First-principles data

| crystal | symmetry | case | theory | lowest zone-center optical phonon frequency (negative if imaginary) [cm-1] |
|---|---|---|---|---|
| hexagonal ordered W0.5Mo0.5Te2 | P-6m2 | 1.5 GPa | r²SCAN+rVV10 | 27.41 |
| tetragonal BaAl4 | I4/mmm | +3% (001) biaxial strain | LDA | 60.13 |